First-principles data

crystal & space group & case & method & result \\
\hline
monoclinic CSiO₄ & P2₁ & neutral oxygen monovacancy (site 3 of 4), calculated in a cell of 24 atoms & PBEsol+D3 & computed widest gap near the Fermi level 5.348 eV; computed gap between filled and empty levels 5.348 eV \\
Al16P10SiAs5 & P1 & middle pair & r2SCAN & shortest distance between the two Si atoms 6.697 Å \\
tetragonal Mg₃Y₂Sc(110) slab & P4/mmm & film 5.2 angstroms in thickness & mTASK & work function 3.17 eV \\
hexagonal Sc₃RuRh₂Ga₃ & P-62m & - & PET-OMat-S (machine-learned potential) & shear modulus (Hill average) 36.09 GPa; Young's modulus (Hill average) 98.22 GPa; elastic constant C11 180.6 GPa; elastic constant C12 117.1 GPa; elastic constant C13 92.22 GPa; elastic constant C33 126.8 GPa \\